DFT results

When a W-on-Nb substitution in yttrium niobate (P2/c) (substitution level 1/4) is calculated with DFT (PBEsol), the substitution energy is 3.08 eV.

We ran MACE-MPA-0 (machine-learned potential) on a Sn-on-In substitution in chalcopyrite lithium indium telluride (substitution level 1/8) and found that its substitution energy is 0.63 eV.

When a Zr-on-Y substitution in MgYAg (P31m) (substitution level 1/9) is calculated with DFT (r2SCAN), the substitution energy is 1.01 eV.

When a Cl-on-C substitution (site 5 of 5) in Al₄HfZrC₅ (Cm) (substitution level 1/15) is calculated with DFT (PBE), the substitution energy is -0.52 eV.

When S substituting for P (site 2 of 3) in Ga2BP3 (Cc) (1 in 18) is calculated with optB88-vdW (remark: doubtful: it includes the strain energy of another functional's geometry), the substitution energy is 0.42 eV.

We ran r2SCAN+rVV10 on Si substituting for Ga (site 2 of 2) in Ga2NbSbO8 (Cm) (1 in 8) and found that its substitution energy is -0.58 eV.

We ran DFT (PBE) on a Hg-on-Al substitution (site 2 of 2) in TiNbRu₄Al₂ (P4/mmm) (substitution level 1/8) (remark: doubtful: it includes the strain energy of another functional's geometry) and found that its substitution energy is 3.41 eV.

We ran DFT (PBE) on a Cl-on-C substitution (site 2 of 2) in Nb₆AlSiC₄ (P-6m2) (substitution level 1/16) (remark: doubtful: it includes the strain energy of another functional's geometry) and found that its substitution energy is 2.95 eV.

When a Zr-on-Hf substitution in Ta₂Hf₂CN₃ (P-6m2) (substitution level 1/8) is calculated with DFT (r2SCAN) (remark: doubtful), the substitution energy is 0.01 eV.

When an In-on-Cd substitution in Cd₂Sn₂AsP₃ (C2) (substitution level 1/8) is calculated with DFT (PBE) (remark: doubtful), the substitution energy is 0.31 eV.

We ran MACE-MPA-0 (machine-learned potential) on B substituting for Be in NaBeAs (P63/mmc) (1 in 8) and found that its substitution energy is 1.25 eV.

We ran DFT (PBEsol) on a Ga-on-Ge substitution (site 3 of 6) in Ge₆SiC (P3m1) (substitution level 1/24) and found that its substitution energy is 0.13 eV.

When a Cl-on-S substitution in 1T-hafnium disulfide (1-in-18 doping, with -3% equibiaxial strain parallel to (0001)) is calculated with LAK (remark: doubtful: it includes the strain energy of another functional's geometry), the substitution energy is -0.22 eV.

We ran PET-OMat-S (machine-learned potential) on a Mg-on-Co substitution (6-fold site) in tricobalt tetrasulfide (I4₁/amd) (substitution level 1/12) (remark: doubtful: the cells may differ in a second way, such as a distortion that only some of them made, so their differences needn't come from the stated change) and found that its substitution energy is -0.25 eV.

When a P-on-S substitution (next to 1 Cd and 3 Mg) in MgCdS₂ (P3m1) (substitution level 1/18) is calculated with PET-OMat-S (machine-learned potential), the substitution energy is 2.53 eV.

We ran PBE+D3 on a Ge-on-Sb substitution (next to 3 Al and 1 In) in InAlSb₂ (R3m) (substitution level 1/14) (remark: doubtful: it includes the strain energy of another functional's geometry) and found that its substitution energy is 0.77 eV.